First-principles data

Within revPBE+D3(BJ), magnesium tin oxide (MgSnO2) (space group P2_1/m) ([010] axis strained uniaxially by -1%) is found to have an electron effective mass m* of 0.59 m0.